Computed values

Crystal  Symmetry  Case  Functional  Remark  Formation energy [eV]
SrRhGeSi2  I4mm  neutral Rh vacancy (V_Rh), 25-atom supercell, referenced to the pure elements  r²SCAN  -  3.15
Fe4GaGe3  R3  neutral Fe vacancy (V_Fe) (next to 6 Fe, 2 Ga and 5 Ge), 32-atom supercell, referenced to the pure elements  MACE-MPA-0 (machine-learned potential)  -  0.70
calcium titanate  Imma  neutral O vacancy (V_O) (4-fold site), 40-atom supercell, referenced to the pure elements  PBEsol  -  5.59
AgAuSn  F-43m  neutral Au vacancy (V_Au), 24-atom supercell, referenced to the pure elements  HSE06  doubtful: it includes the strain energy of another functional's geometry  0.83
Sn3Si5  P3m1  neutral Si vacancy (site 4 of 5), 32-atom cell, Sn-rich  PET-OMAD-S (machine-learned potential)  -  -0.31
NiTeO4  P-1  neutral O vacancy (V_O) (next to 2 Ni and 1 Te), 36-atom supercell, referenced to the pure elements  HSE06  doubtful: it includes the strain energy of another functional's geometry  1.35
Ga6P5Sb  Cm  neutral P vacancy (site 1 of 3), 36-atom cell, from the pure elements  LDA  doubtful: it includes the strain energy of another functional's geometry  2.80
Ba4Ni  Fdd2  neutral O in an interstitial position (O_i), 30-site supercell, μ_Ni at the Ni-rich limit  PBEsol  -  -3.90
ordered Ge0.375Si0.625  P-4m2  neutral antisite Si on the Ge sublattice (Si_Ge) (site 1 of 2), 32-site supercell, μ_Ge at the Ge-rich limit  r²SCAN  -  -0.05
V3Ir  Fm-3m  neutral Ir vacancy, 32-atom cell, V-rich  r2SCAN+SOC  -  2.91
Zr3NbCu2  P4/mmm  neutral Nb vacancy, 24-atom cell, from the pure elements  r²SCAN  -  1.47
Ag3Sn  P63/mmc  neutral N in an interstitial position (N_i), 24-site supercell, μ_Sn at the Sn-rich limit  PBEsol  -  2.82
LiLuS2  R-3m  neutral Li vacancy, 28-atom cell, from the pure elements  WC  doubtful: it includes the strain energy of another functional's geometry  3.57
TiCu2Al  P2/m  neutral Cu vacancy (V_Cu) (next to 4 Al, 6 Cu and 2 Ti), 36-atom supercell, referenced to the pure elements  r2SCAN+rVV10  doubtful: it includes the strain energy of another functional's geometry  0.64
Mg2ZrPt9  P4/mmm  neutral antisite Mg on the Pt sublattice (Mg_Pt) (site 1 of 4), 24-atom supercell, referenced to the pure elements  r²SCAN  -  0.44
Nb2Ru7Al5  P2/m  neutral Ru vacancy (V_Ru) (site 1 of 4), 28-atom supercell, referenced to the pure elements  mBEEF  doubtful: it includes the strain energy of another functional's geometry  2.27
Mo6PtAl  P-4m2  neutral Pt vacancy (V_Pt), 32-atom supercell, referenced to the pure elements  SevenNet-0 (machine-learned potential)  -  2.89
Ca2MgAu  P4/mmm  neutral Ca vacancy (V_Ca), 32-atom supercell, referenced to the pure elements  r2SCAN+SOC  doubtful: it includes the strain energy of another functional's geometry  1.52
Hf2PtAl2  P4/mbm  neutral Pt self-interstitial (Pt_i), 40-atom supercell, referenced to the pure elements  optB88-vdW  doubtful: it includes the strain energy of another functional's geometry  -1.45
ZrPd14Bi  P4/mmm  neutral Pd vacancy (V_Pd) (site 5 of 5), 32-atom supercell, referenced to the pure elements  PET-OMAD-S (machine-learned potential)  -  1.45
YRh2Sn  P4/mmm  neutral Sn vacancy (V_Sn), 32-atom supercell, referenced to the pure elements  r²SCAN  -  1.40
MgAl4O7  C2/c  neutral Al self-interstitial (Al_i), 48-atom supercell, referenced to the pure elements  HSE06  -  5.00
Sc3In2AlN6  P-3m1  neutral Al-on-In antisite, 36-atom cell, from the pure elements  PBEsol  -  -2.58
Sc12FeAl3  P4/mmm  neutral antisite Fe on the Al sublattice (Fe_Al) (site 2 of 2), 32-atom supercell, referenced to the pure elements  PBEsol  -  1.86
GaAl5P3As3  Pm  neutral Al vacancy (V_Al) (site 2 of 5), 24-atom supercell, referenced to the pure elements  TM  doubtful: it includes the strain energy of another functional's geometry  3.87
SrCo2Ga5  Immm  neutral Co-on-Ga antisite (8-fold site), 32-atom cell, from the pure elements  r²SCAN  doubtful  0.98
Sr2Ni4AlGe3  P-4m2  neutral Ge vacancy (V_Ge) (4-fold site), 30-atom supercell, referenced to the pure elements  PBEsol  -  2.84
Pb5S3SeTe  Imm2  neutral Pb vacancy (V_Pb) (site 1 of 5), 30-atom supercell, referenced to the pure elements  MACE-MPA-0 (machine-learned potential)  -  1.32
SrRuAlO6  P312  neutral Sr self-interstitial (Sr_i), 27-atom supercell, referenced to the pure elements  MACE-MPA-0 (machine-learned potential)  -  -4.74
Nb6RhNi  Pm-3  neutral antisite Ni on the Rh sublattice (Ni_Rh), 32-atom supercell, referenced to the pure elements  SCAN  doubtful: it includes the strain energy of another functional's geometry  1.18
Mn7P4  P-6m2  neutral Mn vacancy (V_Mn) (11-fold site), 33-site supercell, μ_P at the P-rich limit  PET-OMat-S (machine-learned potential)  -  0.75
Pt2AuCu9  P4/mmm  neutral Pt-on-Cu antisite (site 4 of 4), 48-atom cell, from the pure elements  r²SCAN  -  0.04